* ZrTaSnSe6 in P3m1: r2SCAN+rVV10 enthalpy of formation -0.94 eV/atom
* InAlSn2 in P4/mmm: RPA@r2SCAN enthalpy of formation 0.12 eV/atom
* Cs4KCuO2Te in P4/mmm: MACE-MPA-0+D3(BJ) (machine-learned potential) enthalpy of formation -1.10 eV/atom
* In6N5As in P31m: WC (remark: doubtful: it includes the strain energy of another functional's geometry) enthalpy of formation -0.08 eV/atom
* CsK2Tl3I6 in Cm: LDA enthalpy of formation -1.32 eV/atom
* CsLi2As in R-3m: vdW-DF2 enthalpy of formation -0.69 eV/atom
* Cu2GaSi in P4/mmm: HSE06 (remark: doubtful: it includes the strain energy of another functional's geometry) enthalpy of formation 0.11 eV/atom
* KLaGe2O6 in Imm2: LDA enthalpy of formation -2.39 eV/atom
* ScZrRuCo in F-43m: r2SCAN+rVV10 (remark: doubtful: a missing or small moment may come from starting with too little spin, or none) enthalpy of formation -0.49 eV/atom
* BeCd2Te3 in Cc: r2SCAN enthalpy of formation -0.51 eV/atom
* ZrHf2CN2 in Imm2: PET-OMat-S (machine-learned potential) enthalpy of formation -1.58 eV/atom
* GaB2Sb3 in Imm2: MACE-MPA-0 (machine-learned potential) enthalpy of formation 0.28 eV/atom